First-principles data

According to transition-state theory on r2SCAN+rVV10, the reaction Cl* + H* → HCl(g) (recombinative desorption) at neighbouring atoms of two dimers in one row (Ge-Cl and Ge-H) on otherwise clean Si(001)-2×1, with its top two layers of Ge (2.36 nm² surface cell) (remark: this method missed its lab check on barriers; a state with two lone dangling bonds may have a lower, spin-polarized form; the products lie above the transition state) has a log10 of the rate constant of crossing the barrier in s⁻¹ (400 °C) of 3.6, a log10 of the rate constant of crossing the barrier in s⁻¹ (600 °C) of 5.7, a log10 of the rate constant of crossing the barrier in s⁻¹ (800 °C) of 7.1 and a log10 of the rate constant of crossing the barrier in s⁻¹ (1000 °C) of 8.0.
At the transition-state theory on rev-vdW-DF2//r2SCAN+rVV10 level, the reaction NH2* + aniline → NHPh* + NH3 (surface group's replacement) on (101) surface of α-cristobalite SiO2 at a coverage of 4.9 NH2 nm⁻² (1.63 nm² supercell) (remark: not checked against measurements; the surface is metastable, as it has a lower form) shows a log10 of the rate constant of crossing the barrier in s⁻¹ (from the adsorbed state, 100 °C) of -6.4, a log10 of the rate constant of crossing the barrier in s⁻¹ (from the adsorbed state, 200 °C) of -2.5, a log10 of the rate constant of crossing the barrier in s⁻¹ (from the adsorbed state, 300 °C) of 0.1 and a log10 of the rate constant of crossing the barrier in s⁻¹ (from the adsorbed state, 400 °C) of 1.9.
According to transition-state theory on r2SCAN+rVV10, the reaction SiCl4(g) → SiCl3* + Cl* (dissociative adsorption) at the two atoms of the upper terrace's last dimer (bare Si and bare Si) on otherwise H-covered Si(001)-2×1 with rebonded SB steps (4.73 nm² cell) (remark: this method missed its lab check on barriers; a barrierless path may exist) has a log10 of the rate constant of crossing the barrier in s⁻¹ (from the adsorbed state, 800 °C) of 10.2 and a log10 of the rate constant of crossing the barrier in s⁻¹ (from the adsorbed state, 1000 °C) of 10.5.